Computed values

According to r²SCAN+rVV10, a free-standing (111) film of 10 cation layers cut from monoclinic (P21/c) HfO2 (bare) (remark: not checked against measurements) has a ⟨d_bond⟩ in cation layer 1 from the surface (both faces averaged) of 2.100 Å, a ⟨d_bond⟩ in cation layer 2 from the surface (both faces averaged) of 2.122 Å, a ⟨d_bond⟩ in cation layer 3 from the surface (both faces averaged) of 2.124 Å, a ⟨d_bond⟩ in cation layer 4 from the surface (both faces averaged) of 2.125 Å and a ⟨d_bond⟩ in cation layer 5 from the surface (both faces averaged) of 2.125 Å.
According to PBEsol, Mg/Ta-substituted SrTiO₃ in the perovskite structure (1 Ti-site Mg and 2 Ti-site Ta per 8 f.u.) (lowest arrangement found, stress-free, space group P1, pseudocubic axes a ≤ b ≤ c) (remark: not checked against measurements; the cell is polar, so this may be a frozen ferroelectric's response; its symmetry isn't settled; omits the quantum motion that keeps real SrTiO3 non-polar; includes local shifts around the defects) has a polarization estimated from nominal ionic charges of 6.6 μC cm⁻².
According to r²SCAN, a Pt(Al) center in wurtzite aluminum nitride (charge -3, atom: N with 3 Al at 1.79 to 1.80 Å, 2.5 Å from the defect) has a ground-state Bader charge of N of -2.26 e and a N Bader charge variation ΔQ with respect to the perfect lattice of 0.14 e.
According to r²SCAN molecular dynamics, the recoil ejection of H from the surface of initially clean Mo(110) surface with H at a coverage of 4.8 × 10¹⁴ cm⁻² (kick along the outward normal to the H atom, which has 3 H-Mo bonds to the surface and is outermost, 0.84 nm² cell at 0 K) (remark: not checked against measurements) has a residual outward Ek of escaped H (est., E_recoil = 3.246 eV) of 0.08 eV and a residual outward Ek of escaped H (est., E_recoil = 4.709 eV) of 1.55 eV.
At the PBEsol level, the Si vacancy on Si-terminated A15 Mo3Si(210) (ideal cut, lowest-energy termination) (remark: not checked against measurements; this ideal face wouldn't be stable in equilibrium) shows an effective energy of formation at 300 °C with respect to the bulk stoichiometric crystal of 1.87 eV.
At the B3LYP-D4/C-PCM with no outer waters level, the [WO₂(C₉H₆NO)(OH)(H₂O)] species in an aqueous medium (distorted octahedral, singlet, ligand bound by 1 phenolic O and 1 ring N; ligand, in any protonation state: 8-hydroxyquinolinate) shows a bond distance d(O–H) for the H with the most positive atomic charge of 0.972 Å, a ZPE of 458.3 kJ/mol and a W coordination number of 6.
At the harmonic transition-state theory on optB88-vdW//rev-vdW-DF2 level, the reaction Si2H6* + Br* → SiH3SiH2* + HBr* on Si-terminated C54-TiSi2(111) precovered with 8.8 Br per nm² (1.36 nm² cell) (remark: the same calculation in rev-vdW-DF2 missed its lab check on clean surfaces' barriers; the surface itself rearranges; the layer has a lower arrangement that the search missed; the barrier may be too high, as the path starts above the reactants' lowest state; the layer rearranges into a lower form than its reference; the search may have missed a lower arrangement of the layer; may include a further rebuilding of the surface; the layer is metastable) shows a log10 of the forward rate constant in site⁻¹ s⁻¹ at 200 °C and unit coverages of -11.8, a log10 of the forward rate constant in site⁻¹ s⁻¹ at 300 °C and unit coverages of -7.8 and a log10 of the forward rate constant in site⁻¹ s⁻¹ at 400 °C and unit coverages of -5.0.
At the LAK on r²SCAN geometries level, a Ga atom (bonded to 5 O; 2.93 Å from the defect) at interstitial H (charge -1; as a hydroxyl; nearest metals Ga at 2.3 Å, Ga at 2.5 Å, In at 2.7 Å, Ga at 2.9 Å and In at 3.1 Å) in amorphous In-Ga oxide (In:Ga = 1:2) (remark: such values missed their lab check; a learned potential made the glass; metals trap two of the electrons, and in HSE06 such forms are almost never as stable as charge +1) shows a quadrupole interaction constant C_Q of the ⁷¹Ga nucleus of -32.8 MHz.
At the HSE06 on r²SCAN geometries level, a Zn atom (bonded to 4 O; 3.05 Å from the defect) at an O vacancy holding one H (charge -1; as H on metal; the missing O was bonded to 2 In and 1 Zn; nearest metals In at 2.0 Å, In at 2.1 Å, Zn at 2.4 Å, Ga at 2.8 Å and Ga at 2.9 Å) in InGaZnO₄ with an amorphous structure (remark: such values missed their lab check; a learned potential made the glass; metals trap two of the electrons, and in HSE06 such forms are almost never as stable as charge +1) shows an electric quadrupole interaction constant C_Q(⁶⁷Zn) of 20.5 MHz.
According to r²SCAN with HSE06 band edges, a W(Si) center in GeSi₃ [P4̄m2] (an ordered alloy, on the 1c site with 4 Si neighbours at a mean 2.36 Å, with the pure elements as reservoirs) (remark: not checked against measurements) has a formation energy with the Fermi level at midgap of 3.48 eV and an equilibrium charge state for a mid-gap Fermi level of 0.00 e.
According to PBEsol ΔSCF on r²SCAN+rVV10 geometries, a surface O atom (bonded to 2 Ta, and to Ti of the adsorbate; 1.7 Å below the adsorbate-free surface's top heavy atom) beside the adsorbed product of the step O-H* + Ti(NMe2)4 → O-Ti(NMe2)3* + HNMe2 on amorphous Ta2O5 with 4.7 OH per nm² (coverage 0.79 per nm²) (remark: its lab check passed, but had no case like this; one small patch, and a learned potential made the glass; the surface is metastable, as it has a lower form; the product may have lower forms) has an EB(O 1s) (adsorbate-free surface E_vac = 0, calibrated to one experimental line) of 535.12 eV and an O 1s core-level shift with respect to the substrate line of -0.22 eV.
At the scalar-relativistic r²SCAN level, the Y + Mo system (two neutral atoms in free space) (lowest electronic state found) shows an ε_HOMO(R = 2.2 Å) of -3.90 eV.